When Cu1 Ga1 Ni1 Rh1 (space group F-43m) is calculated with optB88-vdW, the calculated band gap is 0.0 eV.
We ran r2SCAN meta-GGA on a neutral Hf-on-Zr antisite (next to 4 C and 2 N) in C1 Hf1 N1 Zr1 (space group I-4m2) (32-atom cell, from the pure elements) and found that its formation energy is -0.1 eV.
We ran DFT (PBEsol) on neutral interstitial Sn in S8 Sn3 Ti1 (space group R-3m) (24-atom cell) and found that its calculated E_gap (HOMO-LUMO) is 0.000 eV.
We ran HSE06+D3(BJ) on a neutral S-on-Pt antisite in Hf1 Pt1 S4 (space group P-3m1) (24-atom cell) and found that its calculated E_gap (HOMO-LUMO) is 0.559 eV.
We ran GAM on ordered ZnSn₀.₇₅Ge₀.₂₅N₂ (space group P1) (remark: doubtful: it includes the strain energy of another functional's geometry) and found that its mixing energy relative to ZnGeN₂ and ZnSnN₂ in the Pna21 structure is 10.27 meV per atom.
We ran v2-sregTM on the (001) surface plane of Ag4 Ca1 P2 (space group P4₂/mnm) (4.1 Å film) and found that its conduction band minimum below the vacuum level is 3.9 eV.
When the (010) surface of HgZn4S3Se2 (space group Imm2) (7.9 Å film) is calculated with r2SCAN meta-GGA, the E_vac − E_VBM is 5.9 eV.
We ran r2SCAN+rVV10 on a Pb substitutional on Cd (site 4 of 4) in ordered Mg₀.₂Cd₀.₈S₀.₆Se₀.₄ (space group Cm) (1 in 16) and found that its ΔE_sub is 1.0 eV.
We ran MACE-MPA-0 (machine-learned potential) on neutral interstitial H in Mg2 P1 Ru2 (space group C2/m) (30-atom cell, from the pure elements) and found that its formation energy is 0.1 eV.
We ran AM05 on Ru4 Sc3 Si1 (space group P4/mmm) and found that its DOS near EF (about ±0.4 eV) is 0.771 states/eV per atom.
When Co2 Ni3 Pt1 (space group R-3m) is calculated with HSE06 hybrid DFT (remark: doubtful: it includes the strain energy of another functional's geometry), the formation enthalpy is -0.2 eV per atom.
When neutral interstitial H in Ba1 Ge2 Pd1 Rh1 (space group I-4m2) (25-atom cell, from the pure elements) is calculated with rev-vdW-DF2 (remark: doubtful: it includes the strain energy of another functional's geometry), the formation energy is 0.4 eV.
When a neutral N vacancy defect (site 4 of 7) in Al2 Ga6 N7 P1 (space group P3m1) (48-atom cell, from the pure elements) is calculated with DFT (PBEsol), the formation energy is 3.7 eV.
We ran DFT (PBEsol) on a neutral S vacancy defect (site 2 of 5) in ordered Hf₀.₅Zr₀.₅S₁.₂₅Se₀.₇₅ (space group P3m1) (36-atom cell) (remark: doubtful) and found that its net spin magnetic moment per cell is 0.123 Bohr magnetons and its maximum local spin moment is 0.036 Bohr magnetons.
When Cd2 Hg1 S1 Se2 (space group P3m1) is calculated with r2SCAN meta-GGA, the V/N is 28 Å^3/atom.
When neutral interstitial La in Au1 In1 La3 Mg2 Pt2 (space group Amm2) (36-atom cell, from the pure elements) is calculated with WC (remark: doubtful: it includes the strain energy of another functional's geometry), the formation energy is 2.8 eV.
We ran r2SCAN+rVV10 on the (0001) surface plane of Mg1 Ni1 O3 (space group R-3) (13.5 Å film) and found that its calculated lowest direct bandgap is 1.217 eV.
When Ta substituting for Hf in Hf2TiNbSi8 (space group C222) (1 in 8) is calculated with AM05 (remark: doubtful: it includes the strain energy of another functional's geometry), the ΔE_sub is 0.0 eV.
We ran MACE-MPA-0 (machine-learned potential) on HgAlSCl (space group P3m1) and found that its lowest Γ-point phonon frequency excluding acoustic modes (imaginary reported as negative) is 13.96 1/cm.
We ran DFT (PBEsol) on the (100) surface of Zr5FePt2 (space group Pbam) (10.7 Å film) and found that its work function φ is 3.3 eV.
When Cd6 Se5 Te1 (space group Pm) is calculated with r2SCAN meta-GGA, the calculated largest energy gap near the Fermi level is 0.764 eV and the calculated E_gap (HOMO-LUMO) is 0.764 eV.
We ran r2SCAN meta-GGA on the (110) surface of FeGeO3 clinopyroxene (space group C2/c) (13.0 Å film) (remark: doubtful) and found that its surface formation energy is 0.8 J/m².
When the (110) surface plane of Pd8 Sb1 Zn2 (space group C2/m) (7.7 Å film) is calculated with r2SCAN+SOC, the DOS near EF (about ±0.2 eV) is 0.410 states/eV per atom.
We ran r2SCAN+SOC on the (100) surface of ScBiS3 (space group P21/m) (18.3 Å film) (remark: doubtful: it includes the strain energy of another functional's geometry) and found that its surface formation energy is 0.6 J/m².